DFT results

crystal, case, theory, remark, Bader charge q of the indium atom [e], net Bader charge of all ligands [e], displacement of the In atom away from the surface [Å], shortest bond distance from the In atom to the surface [Å], remaining back-bond count of the In atom to the surface
fluorine-terminated bixbyite-type In2O3(111) with a F surface density of 3.4 nm⁻², "top In atom (originally bonded to 3 O and 3 F) carrying 2 tfac (the surface has 2 F fewer; tfac = trifluoroacetylacetonate), surface unit cell of 1.78 nm²", r2SCAN+rVV10, a state may be metastable, 1.99, -1.49, 0.08, 2.09, 4